DFT results

Crystal, Space group, Functional, Imaginary dielectric function ε2 (interband only) at 3 eV, Imaginary dielectric function ε2 (interband only) at 5 eV
orthorhombic Pd2AuAs, Cmcm, r²SCAN, 13, 8.0
hexagonal Zr, P63/mmc, r²SCAN, 16, 8.5
trigonal Y3GeSe2, P-3m1, r²SCAN, 7.4, 6.4
tetragonal Sr2Pd3Ga4Al, P-4m2, r²SCAN, 5.4, 5.0